First-principles data

Al2SiCN2 [P6_3mc, no. 186] / DFT (r2SCAN) / calculated band gap 3.93 eV
KNbS2 (potassium niobium sulfide) [P6_3/mmc, no. 194] / HSEsol / calculated band gap 1.21 eV
sulvanite-type Cu3NbSe4 / DFT-PBE / ΔE_f -0.53 eV per atom
LiNiFe3O6 (lithium nickel iron oxide) [C2, no. 5] / r2SCAN+U / magnetic moment per atom 1.18 Bohr magnetons per atom